DFT results

1. Cu6Ge2Pd [Immm, orthorhombic]: r²SCAN field gradient Vzz (Pd) 4.88 ×10²¹ V/m², field gradient's asymmetry (Pd) 0.74, quadrupole coupling size (Pd) 77.9 MHz, highest NQR line (Pd) 21.5 MHz, field gradient Vzz (Ge) 11.6 ×10²¹ V/m², field gradient's asymmetry (Ge) 0.86